DFT results

- wurtzite gallium nitride, B-Sc pair (BGa–ScGa), charge +1, spin 1/2, about Cs symmetry, nucleus: Ga with 4 N at 1.92 to 1.96 Å, 1.96 Å from the atom with the most spin: r2SCAN on HSE06 geometries quadrupole coupling eQVzz/h of ⁶⁹Ga 13.5 MHz, net spin on the atom (in its Voronoi cell) -0.005 electrons